Simulation summary

According to r2SCAN, the B_i defect in hexagonal tantalum nitride (TaN) (space group P-62m, No. 189) (B_N plus the kicked-out N atom, p_B2H6 = p_H2 = 1 bar, competing compounds not considered) (remark: not checked against measurements) has a log10 of the solubility in B atoms per host atom (100 °C) of -39.7, a log10 of the solubility in B atoms per host atom (400 °C) of -19.6 and a log10 of the solubility in B atoms per host atom (800 °C) of -10.1.

According to PBEsol on rescaled r2SCAN geometries, the B_i defect in cubic vanadium carbide (VC) (space group Fm-3m, No. 225) (in 1 bar B2H6 + 1 bar H2, provided no compound precipitates) (remark: not checked against measurements; run without spin, though r2SCAN would give the crystal moments) has a log10 of the solubility in B atoms per host atom (100 °C) of -14.8 and a log10 of the solubility in B atoms per host atom (400 °C) of -6.0.

According to RPBE on rescaled r2SCAN geometries, the B_i defect in hexagonal Ti2AlN (space group P63/mmc, No. 194) (in 1 bar B2H6 + 1 bar H2, provided no compound precipitates) (remark: not checked against measurements; beyond the dilute limit, so only a formal value) has a log10 of the solubility in B atoms per host atom (800 °C) of 0.7.

At the r2SCAN+rVV10 on rescaled r2SCAN geometries level, interstitial B in V (space group Im-3m) (under 1 bar each of B2H6 and H2, if no compound forms) (remark: the same calculation in r2SCAN missed its lab check on heats of solution; run without spin, though r2SCAN would give the crystal moments; beyond the dilute limit, so only a formal value) shows a log10 of the solubility in B atoms per host atom (100 °C) of 7.0, a log10 of the solubility in B atoms per host atom (400 °C) of 6.4 and a log10 of the solubility in B atoms per host atom (800 °C) of 6.2.

At the r2SCAN level, one boron atom captured by a single vacancy in tetragonal tantalum (Ta) (space group P42/mnm, No. 136) (ground-state Ta site, vacancies at equilibrium, 1 bar B2H6 + 1 bar H2, ignoring compound formation) (remark: not checked against measurements) shows a log10 of the solubility in B atoms per host atom (100 °C) of -6.0.

According to PBEsol on rescaled r2SCAN geometries, the B_i defect in tetragonal molybdenum disilicide (MoSi2) (space group I4/mmm, No. 139) (in 1 bar B2H6 + 1 bar H2, provided no compound precipitates) (remark: not checked against measurements) has a log10 of the solubility in B atoms per host atom (100 °C) of -21.0, a log10 of the solubility in B atoms per host atom (400 °C) of -9.5 and a log10 of the solubility in B atoms per host atom (800 °C) of -4.0.